{"compound": "Ba4Sb3", "space_group": "I-43d", "system": "neutral Ba vacancy, 28-atom cell, Ba-rich", "method": "rMS-RPBEl", "remark": "doubtful: it includes the strain energy of another functional's geometry", "formation energy E_f [eV]": 3.51}
{"compound": "orthorhombic ordered Sb2Se1.5Te1.5", "space_group": "Immm", "system": "(010) surface plane, 6.0-Å-thick slab", "method": "LDA", "remark": "doubtful: it includes the strain energy of another functional's geometry", "specific surface energy [J/m2]": 0.31}